An O atom (bonded to 2 In and 1 Ga; 3.08 Å from the defect) at interstitial H (charge +1; as a hydroxyl; nearest metals Ga at 2.3 Å, Ga at 2.4 Å, In at 2.6 Å, Ga at 3.0 Å and Ga at 3.0 Å) in amorphous phase of InGaZnO4 (3 K/ps quench) was studied in DFT-r2SCAN (remark: such values missed their lab check; a learned potential made the glass), where its nuclear quadrupole coupling constant C_Q of ¹⁷O equals 6.00 MHz and its quadrupolar asymmetry parameter η_Q equals 0.19.